Calculated properties

formula	symmetry	case	method	remark	result
AlNbCN	P3m1	Mo substituting for Nb (next to 1 C and 4 N), 1 in 12	r²SCAN	-	DOS near E_F (about ±0.4 eV) 0.163 states/eV per atom
niobium monosulfide	P-6m2	Fe-for-Nb substitution, 5.56% Fe	HSE06	-	DOS near E_F (about ±0.4 eV) 0.444 states/eV per atom
Fe5Ga	C2/m	(100) surface, 6.9 Å film	PBEsol+DMFT	-	largest screened d-shell local moment in the paramagnetic phase 2.584 μB; maximum instantaneous local moment of a d shell 2.780 μB
Mg1 Zr3	Pmmn	-	EAM (force field)	-	lowest zone-centre optic mode frequency (negative when imaginary) 85.13 cm^-1
Ga3 In1 Pt4 Y2	P-4m2	neutral Ga monovacancy (5-fold site), 30-atom cell	TM	-	DOS near E_F (about ±0.4 eV) 0.492 states/eV per atom
C3 Mo2 W1	P-62m	Ge-for-C substitution, 1 in 18	PBEsol	-	DOS near E_F (about ±0.4 eV) 0.239 states/eV per atom
Cd2 Mg1 Te6 Zn3	Pmm2	neutral Cd-on-Te antisite (site 3 of 6), 24-atom cell, from the pure elements	AM05	doubtful: it includes the strain energy of another functional's geometry	formation enthalpy 3.15 eV
C3 Si1 Ti1 W1 (11-20)	P3m1	6.3 Å film	PBEsol	-	DOS near E_F (about ±0.2 eV) 0.403 states/eV per atom